Within rev-vdW-DF2, O elimination from cyclo[CH(O)CH2CH2CHCHCH]* on Mo(110) to give chd* + O* (chd: 1,3-cyclohexadiene) (remark: this method missed its lab check) is found to have an activation barrier from the adsorbed reactant of 0.36 eV.
Within optB88-vdW//rev-vdW-DF2, the surface reaction W(OH)F4_ads → WOF4_ads + H_ads on single-crystal W(110) (remark: the same calculation in rev-vdW-DF2 missed its lab check) is found to have an activation barrier from the adsorbed reactant of 0.73 eV.
the rearrangement of Hf(NH3)Cl4* into Hf(HCl)(NH2)Cl3* on the Hf/N termination of HfN(100) was studied in r²SCAN+rVV10//rev-vdW-DF2 (remark: the same calculation in rev-vdW-DF2 missed its lab check; the program warned about an electronic state), where its activation barrier from the adsorbed reactant equals 1.73 eV.
Within r²SCAN+rVV10//rev-vdW-DF2, the reaction Ru(dmbd)(CO)2* → Ru(CO)2* + dmbd* on Ru/Si-terminated CsCl-type RuSi(110) (dmbd: 2,3-dimethylbutadiene) (remark: the same calculation in rev-vdW-DF2 missed its lab check; the saddle has no imaginary mode on a rigid slab) is found to have an activation barrier from the adsorbed reactant of 1.15 eV.
the reaction CN* → C* + N* on Si-terminated ZrSi2(021) (axes c < a < b) was studied in rev-vdW-DF2 (remark: this method missed its lab check), where its activation barrier from the adsorbed reactant equals 1.55 eV.
the reaction Ti(Cp)* → Ti(cyclo[CCHCHCHCH])* + H* on Al-terminated Al3Ti(110) was studied in RPBE//rev-vdW-DF2, where its activation barrier from the adsorbed reactant equals 1.90 eV.
cyclo[C(CHCH)CHCHCHCH]* → cyclo[C(CHC)CHCHCHCH]* + H* on Ni(111) was studied in rev-vdW-DF2 (remark: this method missed its lab check), where its activation barrier from the adsorbed reactant equals 0.58 eV.
Al(CH3CH(CH2)CH3)Br(ad) → AlBr(ad) + CH3CH(CH2)CH3(ad) (γ-TiAl(110) slab, Al termination) was studied in optB88-vdW//rev-vdW-DF2 (remark: the same calculation in rev-vdW-DF2 missed its lab check), where its activation barrier from the adsorbed reactant equals 0.43 eV.
bond cleavage in CH3F* yielding CH3* + F* on ε-TaN(10-11) terminated by N atoms was studied in rev-vdW-DF2 (remark: this method missed its lab check; a structure isn't fully relaxed), where its activation barrier from the adsorbed reactant equals 0.36 eV and its energy of the transition state relative to the gas-phase reactant equals -0.47 eV.
the surface reaction PF3_ads → PF2_ads + F_ads on single-crystal Ir(111) was studied in r²SCAN+rVV10//rev-vdW-DF2 (remark: the same calculation in rev-vdW-DF2 missed its lab check), where its activation barrier from the adsorbed reactant equals 1.43 eV and its energy of the transition state relative to the gas-phase reactant equals -1.07 eV.
the reaction Al(EtCp)I2* → AlI2* + (EtCp)* on Al/Ir-terminated IrAl(110) was studied in optB88-vdW//rev-vdW-DF2 (remark: the same calculation in rev-vdW-DF2 missed its lab check; the barrier may be too low, as DFT didn't follow the whole path; the barrier may be far too high, as the path may not begin at the reactant's lowest pose), where its activation barrier from the adsorbed reactant equals 0.93 eV and its energy of the transition state relative to the gas-phase reactant equals -2.52 eV.
the reaction SiIN(C(CH3)(NCH(CH3)2))(CH(CH3)2)* → iPr-amd* + SiI* on Si-terminated CoSi2(111) (iPr-amd: N,N'-diisopropylacetamidinate) was studied in RPBE//rev-vdW-DF2, where its activation barrier from the adsorbed reactant equals 1.41 eV.
the reaction ScCp3* → Sc(cyclo[CCHCHCHCH])Cp2* + H* on Al/Sc-terminated Al3Sc(111) was studied in optB88-vdW//rev-vdW-DF2 (remark: the same calculation in rev-vdW-DF2 missed its lab check; a lower path, on which other bonds change too, may exist), where its activation barrier from the adsorbed reactant equals 1.02 eV and its energy of the transition state relative to the gas-phase reactant equals -0.49 eV.
Within r²SCAN+rVV10//rev-vdW-DF2, SiH2F(a) → SiH2(a) + F(a) on the Si-terminated (10-12) face of TaSi2 (remark: the same calculation in rev-vdW-DF2 missed its lab check; the surface itself rearranges) is found to have an activation barrier from the adsorbed reactant of 0.35 eV.
the surface reaction Rh(acac)3(ads) → Rh(acac)2(ads) + acac(ads) on Rh(111) at an initial Si coverage of 10.2 nm⁻² (1.57 nm² cell, acac: acetylacetonate) was studied in r²SCAN+rVV10//rev-vdW-DF2 (remark: the same calculation in rev-vdW-DF2 missed its lab check on clean surfaces' barriers; the saddle is mainly another motion than the bond's breaking; the slab's lower magnetic state isn't used), where its activation barrier from the adsorbed reactant equals 0.47 eV and its energy of the transition state relative to the gas-phase reactant equals -2.15 eV.
cleavage of SiH3SiH* into SiH3* and SiH* on IrSi(011) terminated by Si (axis convention b < a < c) was studied in rev-vdW-DF2 (remark: this method missed its lab check), where its activation barrier from the adsorbed reactant equals 0.63 eV.
the dissociation step Mo(NH2)(CO)2(ad) → Mo(NH2)(CO)(ad) + CO(ad) on β-Mo2N(001) with mixed Mo/N termination was studied in r²SCAN+rVV10//rev-vdW-DF2 (remark: the same calculation in rev-vdW-DF2 missed its lab check; the surface itself rearranges), where its activation barrier from the adsorbed reactant equals 0.99 eV.
Si2Cl6(a) → SiCl2SiCl3(a) + Cl(a) on the Si-terminated (110) face of Mo3Si was studied in r²SCAN+rVV10//rev-vdW-DF2 (remark: the same calculation in rev-vdW-DF2 missed its lab check; DFT didn't follow the whole path), where its activation barrier from the adsorbed reactant equals 0.07 eV and its energy of the transition state relative to the gas-phase reactant equals -0.64 eV.
the reaction AlI4* → AlI3* + I* on Al-terminated Al3Ta(110) was studied in r²SCAN+rVV10//rev-vdW-DF2 (remark: the same calculation in rev-vdW-DF2 missed its lab check; a bond is so stretched that an adsorbate may be little more than its pieces), where its activation barrier from the adsorbed reactant equals 0.04 eV.
cleavage of hydrogen from surface-bound SiHCl3, with SiCl3 and H both staying adsorbed, on C54-TiSi2(111) terminated by silicon was studied in rev-vdW-DF2 (remark: this method missed its lab check; an adsorbed state has a lower form, perhaps behind a barrier; a pose with a barely broken bond is lower; an earlier saddle may be higher; only an estimate, as no saddle converged; the top lies below the separated reactants or products), where its activation barrier from the adsorbed reactant equals -0.04 eV.
Within rev-vdW-DF2, the dissociation step *CF3C(O)2CHC(CF3)O → *CHC(CF3)O + *CF3C(O)O on the (111) facet of Cu (remark: this method missed its lab check) is found to have an activation barrier from the adsorbed reactant of 0.67 eV.
the reaction Ru(C2H5)Cp(CO)2* → RuCp(CO)2* + C2H5* on Ru(0001) precovered with 1.3 (Cp) per nm² (1.59 nm² cell) was studied in rev-vdW-DF2 (remark: this method missed its lab check on clean surfaces' barriers), where its activation barrier from the adsorbed reactant equals 0.43 eV, its energy of the transition state relative to the gas-phase reactant equals -2.31 eV and its energy of the transition state less that on the clean surface, both relative to the gas equals 0.06 eV.
CH3NC(CH3)N(a) → CH3NC(CH2)N(a) + H(a) on the Al-terminated (100) face of RuAl was studied in RPBE//rev-vdW-DF2 (remark: the program warned about an electronic state), where its activation barrier from the adsorbed reactant equals 1.53 eV.
Ti(C6H6)(NH2)* → Ti(NH2)* + C6H6* on N/Ti-terminated TiN(100) was studied in optB88-vdW//rev-vdW-DF2 (remark: the same calculation in rev-vdW-DF2 missed its lab check), where its activation barrier from the adsorbed reactant equals 1.68 eV.